rhombohedral Hf<sub>2</sub>Ru<sub>4</sub>SnGe (R-3m, no. 166); r2SCAN; formation energy from the elements: -0.7 eV/atom
monoclinic ZnGaSiAs<sub>3</sub> (Cm, no. 8); r2SCAN; formation energy from the elements: -0.3 eV/atom
monoclinic SnGeTe<sub>2</sub> (P2/m, no. 10); r2SCAN; formation energy from the elements: -0.2 eV/atom
KMoF7 (R3); r2SCAN+rVV10; formation energy from the elements: -2.9 eV/atom
rhombohedral Mg<sub>2</sub>GaNbO<sub>6</sub> (R3, no. 146); r2SCAN; formation energy from the elements: -2.7 eV/atom
rhombohedral Li<sub>2</sub>Sn<sub>2</sub>Te<sub>3</sub> (R-3m, no. 166); r2SCANh; formation energy from the elements: -0.6 eV/atom
trigonal TiSeS (P3m1, no. 156); r2SCAN+rVV10; formation energy from the elements: -1.4 eV/atom
orthorhombic MnFeNi<sub>2</sub>B<sub>3</sub> (Pnma, no. 62); r2SCAN; formation energy from the elements: -0.3 eV/atom
Li3Ta3OS2F12 (Cmcm); r2SCANh; formation energy from the elements: -3.1 eV/atom
BeAlB3O7 (P-43m); r2SCAN; formation energy from the elements: -2.8 eV/atom
HfVN3 (P63/mmc); r2SCAN; formation energy from the elements: -1.2 eV/atom
2H-silver aluminate; r2SCAN; formation energy from the elements: -2.2 eV/atom
PaBeCSb (P4/nmm); r2SCAN; formation energy from the elements: -0.3 eV/atom
trigonal BaCu<sub>2</sub>SnTe<sub>4</sub> (P3<sub>1</sub>21, no. 152); r2SCAN+rVV10; formation energy from the elements: -0.6 eV/atom
Pb2MnTeO6 (R3); r2SCAN+U; formation energy from the elements: -1.5 eV/atom
monoclinic Ba<sub>3</sub>Al<sub>2</sub>Sb<sub>4</sub> (C2/c, no. 15); HSE06; formation energy from the elements: -0.9 eV/atom